| Compound | Space group | Functional | Calculated band-gap energy [eV] |
|---|---|---|---|
| NiZn$_7$Hg$_8$O$_{16}$ | C2/m | r2SCANh | 1.85 |
| LaTeI | Pmmn | HSE06 | 2.72 |
| CrFeMgO$_4$ | P4$_1$22 | r2SCANh | 2.63 |
| Ga$_6$Sr$_4$O$_{12}$Te | I$\bar{4}$3m | HSE06 | 3.15 |